Computed values

At the r2SCAN+rVV10 level, CsRbPtC₂ [P3m1, #156] shows a formation energy of -0.1 eV/atom.